Q: What does r2SCAN+D3(BJ) give for a tin-on-bismuth substitution (Sn_Bi) in BiTeO3I (space group P21/c, no. 14) (sublattice concentration 1/4)?
A: The unit-cell edge length a is 9.123 Å, the b is 7.154 Å, the c-axis length is 7.979 Å, the ⟨d⟩ from the doped site to its 5 NNs is 2.316 Å and the relative change in volume per atom is 0.115 %.

Q: What does r²SCAN give for a zirconium-on-vanadium substitution (Zr_V) in V2Ru3 (space group I4/mmm, no. 139) (sublattice concentration 1/10)?
A: The unit-cell edge length a is 3.016 Å, the c-axis length is 15.28 Å, the ⟨d⟩ from the doped site to its 8 NNs is 2.675 Å and the relative change in volume per atom is 2.333 %.

Task: estimate the GGA-PBEsol result for an erbium-on-scandium substitution (Er_Sc) in thortveitite-type scandium digermanate (space group C2/m, no. 12) (sublattice concentration 1/6).
Answer: unit-cell edge length a 6.595 Å, b 8.694 Å, c-axis length 4.895 Å, ⟨d⟩ from the doped site to its 6 NNs 2.302 Å and relative change in volume per atom 0.598 %

Task: estimate the r²SCAN result for a lanthanum-on-barium substitution (La_Ba) in BaYIn2 (space group P4/mmm, no. 123) (sublattice concentration 1/8).
Answer: unit-cell edge length a 3.966 Å, c-axis length 8.018 Å, ⟨d⟩ from the doped site to its 14 NNs 3.767 Å and relative change in volume per atom -1.523 %

Task: estimate the r²SCAN result for Mn substituting for Cu (4-fold site) in La2Cu3AuAs4 (space group C222) (1 in 9).
Answer: unit-cell edge length a 6.315 Å, b 6.301 Å, c-axis length 9.765 Å, ⟨d⟩ from the doped site to its 4 NNs 2.647 Å and relative change in volume per atom 0.786 %

Q: What does r²SCAN give for a tungsten-on-indium substitution (W_In) in cubic indium mononitride (sublattice concentration 1/27)?
A: The unit-cell edge length a is 5.009 Å, the ⟨d⟩ from the doped site to its 4 NNs is 1.894 Å and the relative change in volume per atom is 0.615 %.

Task: estimate the GGA-PBEsol result for a rhodium-on-cobalt substitution (Rh_Co) (site 5 of 6) in Ru3Co6Cu5 (space group P3m1, no. 156) (16.7% Rh doping) (remark: doubtful).
Answer: unit-cell edge length a 2.580 Å, c-axis length 28.65 Å, ⟨d⟩ from the doped site to its 12 NNs 2.561 Å and relative change in volume per atom 2.408 %

Q: What does r²SCAN give for In5Ga3P3As5 (space group Pmm2)?
A: The unit-cell edge length a is 4.143 Å, the b is 8.274 Å and the c-axis length is 11.78 Å.

Q: What does r²SCAN give for a zinc-on-copper substitution (Zn_Cu) in BaCuPS4 (space group I-4, no. 82) (sublattice concentration 1/4)?
A: The unit-cell edge length a is 6.774 Å, the c-axis length is 8.026 Å, the ⟨d⟩ from the doped site to its 4 NNs is 2.318 Å and the relative change in volume per atom is 0.117 %.

Task: estimate the r²SCAN result for a tantalum-on-tungsten substitution (Ta_W) (site 1 of 2) in W2Ru5Co (space group Amm2, no. 38) (sublattice concentration 1/8).
Answer: unit-cell edge length a 4.297 Å, b 5.427 Å, c-axis length 9.393 Å, ⟨d⟩ from the doped site to its 12 NNs 2.710 Å and relative change in volume per atom 0.421 %

Q: What does r²SCAN give for Fe2Pt2Ni3 (space group I4/mmm, no. 139)?
A: The unit-cell edge length a is 2.670 Å and the c-axis length is 24.58 Å.

Q: What does r²SCAN give for a lead-on-silver substitution (Pb_Ag) (site 2 of 2) in MgAg2SnTe4 (space group I-4, no. 82) (sublattice concentration 1/8)?
A: The unit-cell edge length a is 6.636 Å, the c-axis length is 12.64 Å, the ⟨d⟩ from the doped site to its 4 NNs is 3.121 Å and the relative change in volume per atom is 3.211 %.

Task: estimate the r²SCAN result for Si substituting for O in RuO2 (space group Pa-3) (3.12% Si).
Answer: unit-cell edge length a 4.873 Å, ⟨d⟩ from the doped site to its 3 NNs 2.063 Å and relative change in volume per atom 2.161 %

Task: estimate the r²SCAN result for Mo3B2 (space group P4/mbm, no. 127).
Answer: unit-cell edge length a 6.013 Å and c-axis length 3.142 Å
In the lab, it shows a = 6, c = 3.1 Å (tetragonal).

Q: What does r²SCAN give for Bi substituting for Zn in Mg2ZnO3 (space group P4/mmm) (1 in 8)?
A: The unit-cell edge length a is 3.034 Å, the c-axis length is 12.95 Å, the ⟨d⟩ from the doped site to its 6 NNs is 2.307 Å and the relative change in volume per atom is 5.332 %.

Q: What does r²SCAN give for a titanium-on-lanthanum substitution (Ti_La) in SrLaNiO4 (space group Cmcm, no. 63) (sublattice concentration 1/4)?
A: The unit-cell edge length a is 5.368 Å, the b is 12.39 Å, the c-axis length is 5.469 Å and the relative change in volume per atom is 1.161 %.

Task: estimate the r2SCAN+D3(BJ) result for an iodine-on-selenium substitution (I_Se) (site 3 of 4) in PtSSe (space group Cm, no. 8) (25% I doping).
Answer: unit-cell edge length a 22.70 Å, b 3.680 Å, c-axis length 6.302 Å, ⟨d⟩ from the doped site to its 3 NNs 2.794 Å and relative change in volume per atom 5.426 %

Task: estimate the r²SCAN result for a palladium-on-nickel substitution (Pd_Ni) in LaNiP (space group P63/mmc, no. 194) (sublattice concentration 1/12).
Answer: unit-cell edge length a 4.036 Å, c-axis length 16.46 Å, ⟨d⟩ from the doped site to its 3 NNs 2.450 Å and relative change in volume per atom 0.931 %

Task: estimate the r²SCAN result for a zirconium-on-yttrium substitution (Zr_Y) in YNi5B2 (space group Immm, no. 71) (sublattice concentration 1/4).
Answer: unit-cell edge length a 3.435 Å, b 6.101 Å, c-axis length 8.293 Å, ⟨d⟩ from the doped site to its 18 NNs 2.881 Å and relative change in volume per atom -1.414 %

Q: What does r²SCAN give for Cl substituting for N in Hf2Zr2CN (space group Cmmm) (1 in 4)?
A: The unit-cell edge length a is 7.687 Å, the b is 7.787 Å, the c-axis length is 3.358 Å, the ⟨d⟩ from the doped site to its 6 NNs is 2.444 Å and the relative change in volume per atom is 3.282 %.

Task: estimate the r²SCAN result for Cu2HgSiS2Se2 (space group Fmm2).
Answer: unit-cell edge length a 7.920 Å, b 7.962 Å, c-axis length 10.57 Å, mass density 5.756 g/cc, average nearest-neighbour interatomic distance 2.282 Å and shortest interatomic contact 2.153 Å

Task: estimate the GGA-PBEsol result for TaCo2NiSi5 (space group P3m1, no. 156).
Answer: unit-cell edge length a 3.807 Å, c-axis length 9.590 Å, mass density 6.869 g/cc, average nearest-neighbour interatomic distance 2.318 Å and shortest interatomic contact 2.290 Å

Task: estimate the r²SCAN result for a tin-on-zinc substitution (Sn_Zn) in Mg4NiZn (space group Fmmm, no. 69) (sublattice concentration 1/4).
Answer: unit-cell edge length a 9.136 Å, b 9.146 Å, c-axis length 10.86 Å, ⟨d⟩ from the doped site to its 10 NNs 2.879 Å and relative change in volume per atom 2.711 %

Q: What does r²SCAN give for a nanosheet of digallium trisulfide (Ga2S3)?
A: The unit-cell edge length a is 3.635 Å, the b is 5.955 Å and the thickness d from the bottommost to the topmost atom is 6.806 Å.